{"compound": "near-interface Ga vacancy in a pseudomorphic Al₀.₂₅Ga₀.₇₅N/GaN(0001) heterostructure", "system": "3.6-Å depth in GaN relative to interface 1, (0001) (Ga-polar) GaN face adjoining Al₀.₂₅Ga₀.₇₅N, bonded to 4 N atoms", "method": "r2SCAN", "remark": "one site in one model; the defect moves or rebonds away from this site; a broken-symmetry spin state; the same calculation in HSE06 missed its lab check", "defect effective U parameter centered on charge state +2 [eV]": -0.43, "defect effective U parameter centered on charge state +1 [eV]": 0.11}
{"compound": "single oxygen vacancy near the interface between (100)-oriented orthorhombic Hf₀.₅Zr₀.₅O₂ and the amorphous Al₂O₃ beneath it", "system": "in orthorhombic Hf₀.₅Zr₀.₅O₂, 2.8 Å from interface 2, at a mixed 2Hf/2Zr coordinated site", "method": "HSE06", "remark": "one site in one model; this method missed its lab check", "defect effective U parameter centered on charge state +1 [eV]": 0.10, "defect effective U parameter centered on charge state 0 [eV]": 1.25, "defect effective U parameter centered on charge state -1 [eV]": 0.29}
{"compound": "interstitial H near the interface of HfSiO4 on Si(001)", "system": "7.9 Å into the Si from interface 2, the lower (001) face of Si against HfSiO4, bonded to 2 Si at charge +1, bonded to 1 Si at charge -1", "method": "HSE06", "remark": "one site in one model; this method missed its lab check", "defect effective U parameter centered on charge state 0 [eV]": -0.10}
{"compound": "interstitial hydrogen close to the interface between Si₃N₄ and GaN(11̄00)", "system": "4.6 Å deep in the amorphous Si₃N₄ measured from interface #2, number of bonds: 1 to N for charge +1 e, 1 to Si for charge -1 e", "method": "r2SCAN", "remark": "one site in one model; the same calculation in HSE06 missed its lab check", "defect effective U parameter centered on charge state 0 [eV]": -4.22}